{"formula": "anatase TiO2 co-doped with 2 Ga and 1 W on Ti sites per 16 formula units", "case": "lowest arrangement found, stress-free, space group P-4m2", "xc": "HSE06 on r2SCAN+rVV10 geometries", "remark": "not checked against measurements", "calculated electronic band gap [eV]": 3.78}